Q: What does HSE06 on r²SCAN geometries give for an O atom (bonded to 1 In and 2 Ga; 2.88 Å from the defect) at an O vacancy holding one H (charge -1; as H on metal; the missing O was bonded to 2 Ga and 1 Zn; nearest metals Zn at 1.7 Å, Ga at 1.7 Å, Ga at 2.9 Å, Ga at 3.5 Å and In at 3.8 Å) in amorphous InGaZnO4 of low density (4.75 g/cm³) (remark: such values missed their lab check; a learned potential made the glass; metals trap two of the electrons, and in HSE06 such forms are almost never as stable as charge +1)?
A: The ¹⁷O quadrupole coupling constant (C_Q) is 5.94 MHz.

Q: What does RPBE//rev-vdW-DF2 give for breakdown of Al(CH3)3F already adsorbed on Al/Ir-terminated IrAl(110) into Al(CH3)2F* and CH3* (remark: this method puts whole depositions too far uphill)?
A: The reaction energy for separately adsorbed reactants and products is -0.67 eV.